Computed values

a-InGaZnO4 (low density, 5.24 g/cc), O atom (neighbours Ga at 1.80 Å (which has 3 O), Zn at 1.97 Å (4 O), Zn at 2.00 Å (4 O); 2.63 Å from the defect) at an O vacancy (charge +1; the missing O was bonded to 2 Ga and 1 Zn; nearest metals Ga at 1.8 Å, Ga at 1.8 Å, Zn at 2.2 Å, Ga at 3.2 Å and In at 3.4 Å); HSE06 on r2SCAN geometries (remark: a learned potential made the glass; this form is never the stable one in HSE06); net s spin on the atom (in its PAW sphere) 0.006 electrons; net p spin on the atom (in its PAW sphere) 0.053 electrons